Simulation summary

1. normal C-C bond near the interface between SiO2 and the polar faces of 4H-SiC (model 4), 1.1 Å into the 4H-SiC from interface 1, the Si face, (0001), of 4H-SiC against SiO2, at a site bonded to 1 C + 3 Si: HSE06 (remark: one site in one model; one charge is only metastable; this method missed its lab check) transition level above valence band of 4H-SiC (0/-1) 4.35 eV, transition level below conduction band of 4H-SiC (0/-1) -1.22 eV, transition level above valence band of amorphous SiO2 (0/-1) 6.87 eV, transition level below conduction band of amorphous SiO2 (0/-1) 0.60 eV, transition level above valence band of 4H-SiC (0/-2) 4.03 eV, transition level below conduction band of 4H-SiC (0/-2) -0.90 eV